DFT results

Q: What does r2SCAN meta-GGA give for W on Zn's site in zinc-blende ZnSe (F-43m)?
A: The distance between W and its nearest neighbor Se in the +2 charge state is 2.44 Å and the off-center distance of the W dopant, charge state +2 is 0.05 Å.

Q: What does r²SCAN+rVV10 give for a W dopant on a Ge site in cristobalite-like germanium diselenide (#122)?
A: The distance between W and its nearest neighbor Se in the +2 charge state is 2.34 Å, the off-center distance of the W dopant, charge state +2 is 0.02 Å, the distance between W and its nearest neighbor Se in the +1 charge state is 2.36 Å, the off-center distance of the W dopant, charge state +1 is 0.01 Å, the distance between W and its nearest neighbor Se in the 0 charge state is 2.35 Å and the off-center distance of the W dopant, charge state 0 is 0.01 Å.